| formula | symmetry | method | result |
|---|---|---|---|
| monoclinic barium europium chloride Ba2EuCl7 | P2_1/c | r2SCAN+rVV10 | average Bader volume per Ba atom 25.7 Å^3; average Bader volume per Eu atom 17.0 Å^3; average Bader volume per Cl atom 30.0 Å^3 |
| tetragonal lithium lanthanum gadolinium fluoride Li2LaGdF8 | I-4 | r2SCAN | average Bader volume per Li atom 3.1 Å^3; average Bader volume per La atom 17.4 Å^3; average Bader volume per Gd atom 13.6 Å^3; average Bader volume per F atom 14.9 Å^3 |